According to r²SCAN, Ca1 O10 S3 in P2_1/c, No. 14 has a vibrational Helmholtz free energy at 50 K of 97 meV atom⁻¹, a vibrational Helmholtz free energy at 100 K of 95 meV atom⁻¹, a vibrational Helmholtz free energy at 200 K of 86 meV atom⁻¹, a vibrational Helmholtz free energy at 298 K of 70 meV atom⁻¹, a vibrational Helmholtz free energy at 600 K of -9 meV atom⁻¹ and a vibrational Helmholtz free energy at 1000 K of -164 meV atom⁻¹.
At the r2SCAN+rVV10 level, ScCl3 (scandium chloride) in R-3, No. 148 shows a vibrational Helmholtz free energy at 50 K of 35 meV atom⁻¹, a vibrational Helmholtz free energy at 100 K of 31 meV atom⁻¹, a vibrational Helmholtz free energy at 200 K of 13 meV atom⁻¹, a vibrational Helmholtz free energy at 298 K of -16 meV atom⁻¹, a vibrational Helmholtz free energy at 600 K of -145 meV atom⁻¹ and a vibrational Helmholtz free energy at 1000 K of -376 meV atom⁻¹.
According to r²SCAN, Cu2PdO4 in P-1 has a vibrational Helmholtz free energy at 50 K of 64 meV atom⁻¹, a vibrational Helmholtz free energy at 100 K of 62 meV atom⁻¹, a vibrational Helmholtz free energy at 200 K of 54 meV atom⁻¹, a vibrational Helmholtz free energy at 298 K of 38 meV atom⁻¹, a vibrational Helmholtz free energy at 600 K of -47 meV atom⁻¹ and a vibrational Helmholtz free energy at 1000 K of -216 meV atom⁻¹.
According to r2SCAN+U, Br2 Cs2 Mn1 O6 V2 in Cmm2, No. 35 has a vibrational Helmholtz free energy at 50 K of 52 meV atom⁻¹, a vibrational Helmholtz free energy at 100 K of 46 meV atom⁻¹, a vibrational Helmholtz free energy at 200 K of 25 meV atom⁻¹, a vibrational Helmholtz free energy at 298 K of -5 meV atom⁻¹, a vibrational Helmholtz free energy at 600 K of -135 meV atom⁻¹ and a vibrational Helmholtz free energy at 1000 K of -364 meV atom⁻¹.